DFT results

When the band of the O-H stretch of hydrogen-bonded OH bonded to Hf (one mode per cell) at the reacting site before the step O-Hf(C5H5)(NMe2)(OH)* + H2O → O-Hf(C5H5)(OH)2* + HNMe2 (earlier: HfCp(NMe2)3 binds at O-H and loses NMe2 as HNMe2, then H2O replaces the grafted group's NMe2 with OH, releasing HNMe2) on α-cristobalite SiO2(101) with 4.9 single silanols per nm² (1.6 nm² cell) is calculated with PBEsol, the avg. bond length (stretching bonds) is 0.986 Å.